DFT results

- (001)-oriented Pd8AuIn2 surface [Immm, No. 71], d_slab = 12.0 Å: HSE06 (remark: doubtful: it includes the strain energy of another functional's geometry) surface energy 1.4 J/m²